Calculated properties

[rev-vdW-DF2] Al in place of one Mo atom 3.0 Å below the Mo(100) surface: h_Al above the clean-surface top atomic plane = -3.06 angstrom, Δr(Al) relative to the lattice site = 0.03 angstrom, distance between Al and the closest Mo atom = 2.73 angstrom, net Bader charge of Al = 1.04 e, Δr_max (host atoms) = 0.17 angstrom
[r2SCAN] Si dangling bond (backed by two Si and one O) with added SH near the interface of HfO2 on Si(001), 0.5 Å into the silicon from its upper (001) interface with HfO2 (interface 1) (remark: one site in one model; the site was built around H, so may be tight; a lower structure may be missing; the passivant also bonds to other atoms; not checked against measurements): binding energy (positive if bound) relative to a free SH radical, charge 0 before and after = 3.05 eV, binding energy (positive if bound) relative to a free SH radical (Fermi level at the VBM of Si) = 3.05 eV, binding energy (positive if bound) relative to a free SH radical (Fermi level at mid-gap of Si) = 3.05 eV, binding energy (positive if bound) relative to a free SH radical (Fermi level at the CBM of Si) = 3.05 eV
[scalar-relativistic r²SCAN] isolated Be⁰–Ne⁰ atom pair, spin-polarized (unrestricted), lowest state found: ⟨S²⟩ value at R = 0.25 Å = 2.00, ⟨S²⟩ value at R = 0.3 Å = 2.00, ⟨S²⟩ value at R = 0.35 Å = 2.00, ⟨S²⟩ value at R = 0.4 Å = 2.00, ⟨S²⟩ value at R = 0.45 Å = 0.00, ⟨S²⟩ value at R = 0.5 Å = 0.00
[r²SCAN with semicore states] InGaZnO4 in the amorphous state, O atom (bonded to 1 In and 2 Ga at 1.91 to 2.28 Å), defect-free, melt-quenched sample 8 (remark: such values missed their lab check; a learned potential made the glass): nuclear quadrupole coupling constant C_Q of ¹⁷O = -4.29 MHz
[r²SCAN+rVV10] carbon-bridged OSG (SiCOH) with bridging CH2:O = 1:3 (model Si32C16O48H32), reaction Si-O + H2 → Si-H + H-O of one molecule with one Si-O bond, for a single Si–O bond of 1.62 Å chosen as representative, the attacked Si having 3 O and 1 C nearest neighbours and the leaving O having 2 Si subtending 138°, molecule adjacent prior to reaction (remark: the glass is a bond-switching model): net Bader charge of the silicon atom under attack = 3.15 e, net atomic charge of the leaving O from Bader analysis = -1.64 e, net Bader charge on the reacting molecule's attacking H = -0.01 e, transferred-H Bader charge = 0.01 e
[PW6B95-D3(BJ)//ωB97X-D3(BJ)] post-reaction complex of the gas-phase protolysis InF3 + HI → InF2I + HF, total electron spin 0 (remark: not checked against measurements): relative enthalpy ΔH at 298 K (isolated reactants taken as zero) = -151.6 kJ/mol
[r²SCAN+rVV10] CF2 on H-terminated 4H-SiC(0001), all top-layer Si dangling bonds capped by H, associative (non-dissociative) adsorption at 1.02 nm⁻² (remark: not checked against measurements; at best metastable, as a reacted form is lower in r2SCAN+rVV10): binding energy to the surface (negative if bound) = -0.12 eV
[PBEsol ΔSCF on r²SCAN geometries] Mo(110)–amorphous Al2O3–Mo(110) junction with O added at an areal density of 6.2 nm⁻², O atom (bonded to 1 Al at 1.75 Å and 2 Mo at 2.01 to 2.20 Å; 1.7 Å into the amorphous Al2O3 from the electrode's outer plane) in a stack (remark: atoms' shifts narrowly missed their lab check; one small model of the interface; the stack has a lower, rebuilt form; the shift's zero is unsure by a few tenths of an eV): O 1s BE shift (reference: mean peak position in amorphous Al2O3, 3–5.5 Å from the metal) = -1.63 eV, O 1s BE shift excluding final-state screening, referenced to the mean line of the amorphous Al2O3 region 3 to 5.5 Å from the metal = -0.14 eV, final-state contribution to the O 1s core-level shift relative to the mean line in amorphous Al2O3 3 to 5.5 Å from the metal = -1.49 eV
[RPBE//r²SCAN+rVV10] bare RuAl(110) following sulfur adsorption, 8.0 × 10¹⁴ cm⁻² S added, 1.00 nm² supercell (remark: r2SCAN+rVV10 missed its lab check on level shifts; r2SCAN+rVV10's magnetism here may be an artefact): electron work function = 5.26 eV, ΔWF vs. unmodified surface = 0.68 eV
[transition-state theory on rev-vdW-DF2//r²SCAN+rVV10] amorphous Si3N4 with 4.3 NH2 and 4.3 NH per nm², bis(cyclopentadienyl)cobalt adsorbed, 1.16 nm² cell, gas at 10 Pa (remark: not checked against measurements; one patch of a glass that a learned potential made; the slab has a lower form): log₁₀ of the equilibrium fractional surface coverage of the undissociated molecule at 250 °C, reactions excluded = -7.6
[r²SCAN + transition-state theory] hydrogen interstitial (H_i) in amorphous In-Ga oxide with In:Ga = 2:1, independent structural model 4 with 180 atoms (remark: a learned potential made the glass; the activation energy is too high, to judge by measurements): Arrhenius activation energy of the defect diffusivity (q = +1, 100–400 °C) = 1.28 eV, log10 of the frequency factor D_0 for diffusion in cm²/s, charge +1, 100–400 °C = -1.8
[r2SCAN] rock-salt TiC [Fm-3m], Ge on Ti's site (remark: not checked against measurements): defect relaxation volume = 0.4 Å³, biaxial strain coefficient of the formation energy, (001) plane, tensile strain positive = -11 meV/%, dE_f/dε (uniaxial stress ∥ [100], tensile ε > 0) = -4 meV/%